compound  symmetry  case  theory  remark  result
ordered Hf0.5Ti0.5N  P4/mmm  -1.5% biaxial strain parallel to (001)  PET-OMat-S (machine-learned potential)  -  energy relative to the unstrained cell 9.246 meV/atom; mean in-plane stress, positive in tension -9.515 GPa
ordered Sn0.25Ge0.125Si0.625  Pm  +1.5% biaxial strain parallel to (100)  PBEsol  -  energy relative to the unstrained cell 5.166 meV/atom; mean in-plane stress, positive in tension 2.167 GPa
MnP-type platinum monogermanide  Pnma  (001)-plane biaxial strain: +2.25%, cell clamped out of plane  PET-OMat-S (machine-learned potential)  -  energy relative to the unstrained cell 16.21 meV/atom; mean in-plane stress, positive in tension 6.421 GPa
Mn2FeCo  Pmm2  -1% uniaxial deformation along [001]  MACE-MPA-0 (machine-learned potential)  -  energy relative to the unstrained cell 0.935 meV/atom; uniaxial stress, positive in tension -2.841 GPa
Fe2PtNi2  Cm  -1.5% biaxial strain parallel to (001)  MACE-MPA-0 (machine-learned potential)  -  energy relative to the unstrained cell 3.762 meV/atom; mean in-plane stress, positive in tension -3.365 GPa
In3Sn  Cmmm  -1.5% biaxial strain in the (010) plane  LDA  doubtful  energy relative to the unstrained cell 3.467 meV/atom
GaAlO3  R32  +1% biaxial strain parallel to (0001)  MACE-MPA-0 (machine-learned potential)  -  energy relative to the unstrained cell 2.834 meV/atom; mean in-plane stress, positive in tension 4.798 GPa
CrGeTe3  -  sheet, -2.4% biaxial strain in its plane  MACE-MPA-0 (machine-learned potential)  -  energy relative to the unstrained cell 10.65 meV/atom; mean in-plane stress, positive in tension -1.791 N/m
epsilon-Ti2N  P42/mnm  -1.6% biaxial strain in the (001) plane  GFN1-xTB (tight binding)  -  energy relative to the unstrained cell 5.326 meV/atom; mean in-plane stress, positive in tension -4.494 GPa
TiSO5  Pnma  (001)-plane biaxial strain: +1.6%, cell clamped out of plane  PET-OMAD-S (machine-learned potential)  -  energy relative to the unstrained cell 5.187 meV/atom; mean in-plane stress, positive in tension 3.693 GPa
Ca3AsSb  Pmm2  +1% biaxial strain parallel to (001)  PET-OMAD-S (machine-learned potential)  -  energy relative to the unstrained cell 1.382 meV/atom; mean in-plane stress, positive in tension 0.622 GPa
Ag2ZnO2  P21/c  -2% biaxial strain parallel to (100)  PBE  -  energy relative to the unstrained cell 3.439 meV/atom; mean in-plane stress, positive in tension -1.315 GPa
ordered Ta0.25Nb0.75P  C2  -0.5% uniaxial deformation along [100]  rev-vdW-DF2  -  energy relative to the unstrained cell 0.460 meV/atom; uniaxial stress, positive in tension -1.836 GPa
Ru2PS2Br  P21  +0.75% biaxial strain parallel to (001)  PET-MAD-S 1.6 (machine-learned potential)  -  energy relative to the unstrained cell 2.116 meV/atom; mean in-plane stress, positive in tension 2.612 GPa
ScInAl2N4  Pm  +1.2% uniaxial deformation along [010]  PBE  -  energy relative to the unstrained cell 1.190 meV/atom; uniaxial stress, positive in tension 2.485 GPa
FePdCo2  I4/mmm  -1.2% biaxial strain parallel to (001)  EAM (force field)  -  energy relative to the unstrained cell 1.305 meV/atom; mean in-plane stress, positive in tension -1.483 GPa
CsY2CAs  P4mm  +0.5% biaxial strain parallel to (001)  PET-MAD-S 1.6 (machine-learned potential)  -  energy relative to the unstrained cell 0.552 meV/atom; mean in-plane stress, positive in tension 0.505 GPa
Na2CaOF2  P4/mmm  +0.5% uniaxial deformation along [001]  revPBE+D3(BJ)  -  energy relative to the unstrained cell 0.186 meV/atom; uniaxial stress, positive in tension 0.687 GPa
CaPbTi2O6  Pmm2  -0.75% uniaxial strain along [010]  PBEsol  -  energy relative to the unstrained cell 0.276 meV/atom; uniaxial stress, positive in tension -0.981 GPa
CdHg3Se2Te2  Pm  -1.2% biaxial strain parallel to (001)  Stillinger-Weber (force field)  -  energy relative to the unstrained cell 2.190 meV/atom; mean in-plane stress, positive in tension -0.957 GPa
CoNiBr4  -  freestanding sheet, biaxial in-plane strain ε = +2.25%  PET-OMat-S (machine-learned potential)  -  energy relative to the unstrained cell 6.713 meV/atom; mean in-plane stress, positive in tension 1.136 N/m
kesterite-type copper zinc tin selenide  -  +1% uniaxial deformation along [110]  PET-OMAD-S (machine-learned potential)  -  energy relative to the unstrained cell 0.445 meV/atom; uniaxial stress, positive in tension 0.643 GPa
Co3Pt2Cu3Al8  Pmm2  +1.2% biaxial strain parallel to (001)  SevenNet-0 (machine-learned potential)  -  energy relative to the unstrained cell 0.755 meV/atom; mean in-plane stress, positive in tension 0.728 GPa
ordered WS0.5Se1.5  Pmn21  (001)-plane biaxial strain: -2.25%, cell clamped out of plane  GFN1-xTB (tight binding)  -  energy relative to the unstrained cell 12.89 meV/atom; mean in-plane stress, positive in tension -5.262 GPa